DFT results

DFT (r2SCAN) gives Gd1 Ni1 P1 [#194] a CIELAB lightness L* of 68, a CIELAB a* of 2, a b* of 3 and a C* (CIELAB color) of 4. r²SCAN+rVV10 gives CeAuSb [P63/mmc] a CIELAB lightness L* of 76, a CIELAB a* of -2, a b* of 1 and a C* (CIELAB color) of 2. DFT (r2SCAN) gives Mn3 W1 Zr2 [#166] a CIELAB lightness L* of 80, a CIELAB a* of 1, a b* of -1 and a C* (CIELAB color) of 1. DFT (r2SCAN) predicts that Ag2 Ga3 Zn2 [#12] has a CIELAB lightness L* of 91, a CIELAB a* of 1, a b* of 2 and a C* (CIELAB color) of 2. DFT (r2SCAN) predicts that Ca1 Ir4 La1 Si4 [#123] has a CIELAB lightness L* of 72, a CIELAB a* of 3, a b* of 6 and a C* (CIELAB color) of 6. DFT (r2SCAN) predicts that C1 S3 Ta3 [#11] has a CIELAB lightness L* of 76, a CIELAB a* of -4, a b* of 3 and a C* (CIELAB color) of 5. DFT (r2SCAN) predicts that B1 Ca1 Ir1 [#187] has a CIELAB lightness L* of 69, a CIELAB a* of -4, a b* of -14 and a C* (CIELAB color) of 15. DFT (r2SCAN) predicts that Cu2 Ga3 Sc3 [#63] has a CIELAB lightness L* of 75, a CIELAB a* of 2, a b* of 7 and a C* (CIELAB color) of 7. DFT (r2SCAN) gives Hf2CTe [P63/mmc] a CIELAB lightness L* of 73, a CIELAB a* of 2, a b* of 12 and a C* (CIELAB color) of 12. DFT (r2SCAN) predicts that Ag4 Al1 La2 Zn3 [#115] has a CIELAB lightness L* of 85, a CIELAB a* of -2, a b* of 5 and a C* (CIELAB color) of 5. DFT (r2SCAN) gives Co2 Sc2 Sn1 [#71] a CIELAB lightness L* of 77, a CIELAB a* of 0.00, a b* of 0.00 and a C* (CIELAB color) of 0.00. r²SCAN+rVV10 predicts that LaSnSe [I4/mmm] has a CIELAB lightness L* of 64, a CIELAB a* of 2, a b* of -5 and a C* (CIELAB color) of 6. DFT (r2SCAN) gives C2 Nb1 Ti1 [#166] a CIELAB lightness L* of 66, a CIELAB a* of 1, a b* of -10 and a C* (CIELAB color) of 10. DFT (r2SCAN) predicts that In1 La4 [#87] has a CIELAB lightness L* of 87, a CIELAB a* of -2, a b* of 1 and a C* (CIELAB color) of 2. r²SCAN+rVV10 predicts that Pd1 Se2 [#166] has a CIELAB lightness L* of 79, a CIELAB a* of 0.00, a b* of -2 and a C* (CIELAB color) of 2. DFT (r2SCAN) gives Ge2 Th1 Zn1 [#139] a CIELAB lightness L* of 77, a CIELAB a* of -1, a b* of -5 and a C* (CIELAB color) of 6. DFT (r2SCAN) predicts that Nb3AlB4 [Pmmm] has a CIELAB lightness L* of 77, a CIELAB a* of 1, a b* of -3 and a C* (CIELAB color) of 3. r²SCAN+rVV10 predicts that La6Ge2TeSe3 [C2/m] has a CIELAB lightness L* of 60, a CIELAB a* of 2, a b* of 0.00 and a C* (CIELAB color) of 2. DFT (r2SCAN) predicts that Cu3Au-type TiPt3 has a CIELAB lightness L* of 83, a CIELAB a* of 2, a b* of -5 and a C* (CIELAB color) of 5. r²SCAN+rVV10 gives Se1 Sn1 Y1 [#139] a CIELAB lightness L* of 67, a CIELAB a* of 11, a b* of -5 and a C* (CIELAB color) of 12. DFT (r2SCAN) gives Ba2CaAu2 [P4/mbm] a CIELAB lightness L* of 84, a CIELAB a* of -5, a b* of 9 and a C* (CIELAB color) of 10. DFT (r2SCAN) predicts that ScHfPdPt [F-43m] has a CIELAB lightness L* of 76, a CIELAB a* of -1, a b* of 41 and a C* (CIELAB color) of 41. DFT (r2SCAN) predicts that La2 P4 Pt3 Zn1 [#115] has a CIELAB lightness L* of 72, a CIELAB a* of 1, a b* of -1 and a C* (CIELAB color) of 2. DFT (r2SCAN) gives Co1 Hf2 Mo1 [#123] a CIELAB lightness L* of 76, a CIELAB a* of -1, a b* of 3 and a C* (CIELAB color) of 3.